Calculated properties

When a pair made of a single vacancy and a single vacancy in diamond (carbon) (charge -1, spin 1/2, about Cs symmetry, nucleus: C with 3 C at 1.49 to 1.51 Å, 3.04 Å from the atom with the most spin, mean of 2 alike) is calculated with HSE (remark: may be spin-contaminated), the ¹³C hyperfine A-tensor eigenvalue closest to zero is -156 MHz, the intermediate-magnitude principal value of the ¹³C hyperfine tensor is -157 MHz, the largest-magnitude principal value of the ¹³C hyperfine tensor is -326 MHz and the core-polarization contribution to the ¹³C isotropic hyperfine coupling constant is 64.4 MHz.
When Ca at the Si position in 4H-carborundum (4H polytype, charge +1, spin 3/2, on the quasi-cubic site of Si, about Cs symmetry, nucleus: C with 4 Si at 1.87 to 1.90 Å, 2.79 Å from the atom with the most spin, mean of 3 alike) is calculated with HSE (remark: a state with opposed spins is lower; the ground state is unsure), the ¹³C hyperfine A-tensor eigenvalue closest to zero is 3.33 MHz, the intermediate-magnitude principal value of the ¹³C hyperfine tensor is 3.42 MHz, the largest-magnitude principal value of the ¹³C hyperfine tensor is 9.29 MHz and the core-polarization contribution to the ¹³C isotropic hyperfine coupling constant is -2.04 MHz.
We ran HSE on a pair made of C at the N position and P at the Si position in Si2N2O (disilicon dinitride oxide) (space group Cmc2_1) (charge +1, spin 1/2, about C1 symmetry, nucleus: C with 1 P at 1.73 Å and 2 Si at 1.83 to 1.84 Å, part of the defect and with the most spin) and found that its ¹³C hyperfine A-tensor eigenvalue closest to zero is -0.59 MHz, its intermediate-magnitude principal value of the ¹³C hyperfine tensor is -0.85 MHz, its largest-magnitude principal value of the ¹³C hyperfine tensor is 204 MHz and its core-polarization contribution to the ¹³C isotropic hyperfine coupling constant is -77.8 MHz.
We ran HSE on a pair made of C at the Al position and F at the O position in alpha-aluminum(III) oxide (charge +3, spin 1/2, about C1 symmetry, nucleus: C with 3 O at 1.29 to 1.30 Å, part of the defect, 2.85 Å from the atom with the most spin) and found that its ¹³C hyperfine A-tensor eigenvalue closest to zero is -0.86 MHz, its intermediate-magnitude principal value of the ¹³C hyperfine tensor is -0.91 MHz, its largest-magnitude principal value of the ¹³C hyperfine tensor is 1.55 MHz and its core-polarization contribution to the ¹³C isotropic hyperfine coupling constant is -0.10 MHz.